Calculated properties

a bilayer of SnSSe (S-Sn-Se from the bottom) sliding from AbC AcB to AbC BaC stacking, sites lettered from the bottom, anions in capitals; r²SCAN+rVV10 (remark: not checked against measurements); magnitude of the electrostatic potential step across a lone SnSSe layer on this lattice 0.301 V; change in the potential step ΔV = V(vacuum above) − V(vacuum below) -31.5 mV; switchable out-of-plane polarization P_2D (half the absolute change in dipole per area) 0.139 pC/m; interlayer binding energy per unit area for the AbC BaC stacking 16.00 meV/Å^2; sliding energy barrier from AbC BaC stacking 20.33 meV per unit cell; sliding barrier per area out of AbC BaC stacking 1.682 meV/Å^2